Within r²SCAN+rVV10, BiAgCa (P6_3mc, #186) is found to have a density of 7.57 g/cm³, an energy above competing phases of -25 meV/atom and a cohesive energy of 3.29 eV/atom. ThGd2SrAs4 (P2/c, #13) was studied in r²SCAN+rVV10, where its shear modulus equals 49 GPa and its Young's modulus equals 121 GPa.